First-principles data

| Compound | System | Theory | Remark | Result |
|---|---|---|---|---|
| bare Ru(0001) slab | tetrakis(dimethylamido)hafnium adsorbed on a full inhibitor layer of benzenethiol (bound by PhSH → C6H5S* + ½ H2; 1.9 per nm²), less one molecule per cell,, simulation cell cross-section 1.57 nm² | r²SCAN+rVV10 | the inhibitors move aside, over an unknown barrier | shortest distance from the molecule's Hf to the surface's Ru 2.82 Å; height of the precursor's Hf above the undisturbed layer's top heavy atom 0.3 Å; net Bader charge of the adsorbed molecule 0.04 e |
| clean TiN(100) | reaction [C6H6N]* + GaCl3 → Cl* + [C6H6N]GaCl2 at a full inhibitor layer of aniline (bound by aniline → C6H6N* + ½ H2; 4.5 per nm²), 1.78 nm² slab cell, gas phase at 10 Pa | transition-state theory on rev-vdW-DF2//r²SCAN+rVV10 | not checked against measurements; an unconfirmed saddle; with estimated vibrations | log10 of the reverse rate constant in s⁻¹ (250 °C) 8.3; log10 of the reaction probability per collision (250 °C) -13.4 |
| amorphous HfO2 with 6.7 OH per nm² | H2O adsorbed on a full inhibitor layer of butanoic acid (bound by nPrCOOH + OH* → C4H7O2* + H2O; 5.0 per nm²), 1.19 nm² cell | r²SCAN+rVV10 | this method missed its lab check on layers' densities and losses; one patch of a glass that a learned potential made | molecular adsorption energy (negative if bound) -0.89 eV |
| OH-terminated amorphous SiO₂ (4.1 OH nm⁻²) | reaction [C2H3O2]* + CoCp(CO)2 → [C2H3O2]Co(C5H5)(CO)* + CO (CoCp(CO)2 = dicarbonyl(cyclopentadienyl)cobalt) at a full inhibitor layer of acetic acid (bound by AcOH + OH* → C2H3O2* + H2O; 3.4 per nm²), less one molecule per cell,, 1.45 nm² slab cell, gas phase at 10 Pa | transition-state theory on rev-vdW-DF2//r²SCAN+rVV10 | not checked against measurements; a structure isn't fully relaxed; one patch of a glass that a learned potential made; the slab has a lower form; with estimated vibrations | Arrhenius activation energy of desorption of the gaseous product (250 °C) 0.20 eV; log10 of the rate constant of desorption of the gaseous product in s⁻¹ (250 °C) 12.9 |
| bare W(110) slab | (cyclopentadienyl)tris(dimethylamido)hafnium adsorbed on a full inhibitor layer of butyltrihydroxysilane (bound by Si(nBu)(OH)3 → SiC4H11O3* + ½ H2; 5.4 per nm²), less one molecule per cell,, 1.48 nm² slab cell, gas phase at 10 Pa | transition-state theory on optB88-vdW//r²SCAN+rVV10 | not checked against measurements; the reference layer relaxed to a lower form; with estimated vibrations | log10 of the equilibrium fractional coverage by the intact molecule, ignoring reactions (250 °C) -6.7 |
| bare Cu(111) | reaction [C8H20NSi]* + HfCl4 → Cl* + [C8H20NSi]HfCl3* at a full inhibitor layer of butyl(dimethylamino)dimethylsilane (bound by SiMe2(nBu)(NMe2) → SiC8H20N* + ½ H2; 1.3 per nm²), 1.48 nm² cell, gas at 10 Pa | transition-state theory on optB88-vdW//r²SCAN+rVV10 | not checked against measurements; with estimated vibrations | log10 of the rate constant of the reaction from the adsorbed state in s⁻¹ (250 °C) 1.6 |
| Si(100)-(2×1) with two H per dimer, one on each dimer atom | H2O adsorbed on a full inhibitor layer of butylphosphonic acid (bound by BuPO3H2 + H* → PC4H10O3* + H2; 5.1 per nm²), simulation cell cross-section 1.18 nm² | HSE06-D3(BJ)//r²SCAN+rVV10 | r2SCAN+rVV10 missed its lab check on layers' densities and losses | molecular adsorption energy (negative if bound) -0.33 eV |
| disordered RuO2 layer on Ru(0001), with 3.8 OH per nm² (a model of ruthenium's native oxide) | reaction O-H* + Ru(chd)(CO)3 → O-Ru(CO)3(chd·H)* (Ru(chd)(CO)3 = tricarbonyl(1,3-cyclohexadiene)ruthenium), 1.57 nm² cell | r²SCAN+rVV10 | one patch of a glass that a learned potential made; other bonds change too | length of the new H-C bond in the product 1.09 Å; length of the new Ru-O bond in the product 2.03 Å |
| NH₂/NH-terminated amorphous Si₃N₄ (4.3 NH₂/nm², 4.3 NH/nm²) | reaction N-H* + MoCp2H2 → N-MoH2(C5H5)* + CpH (MoCp2H2 = bis(cyclopentadienyl)dihydridomolybdenum) at a full inhibitor layer of acetic acid (bound by AcOH + NH2* → C2H3O2* + NH3; 4.3 per nm²), less one molecule per cell,, simulation cell cross-section 1.16 nm² | r²SCAN+rVV10 | not checked against measurements; its edge-sharing tetrahedra may be unusually reactive; one patch of a glass that a learned potential made; the slab has a lower form | transition-state energy (relative to the separated reactants) 2.69 eV; activation barrier (from the adsorbed state) 3.56 eV; shift of the transition-state energy by the inhibitor (inhibited less uninhibited surface, each at its best site) 1.29 eV; reaction energy (from the separated reactants to the adsorbed products) 2.01 eV; reaction energy (from the separated reactants to the separated products) 2.38 eV |